r²SCAN+rVV10 gives As2 Sn2 Sr1 (#166) an E$_{form}$ of the lowest-energy stoichiometric antisite pair of 1.17 eV.

r²SCAN+rVV10 gives NaTaTe2 (P31m) an E$_{form}$ of the lowest-energy stoichiometric antisite pair of 3.60 eV.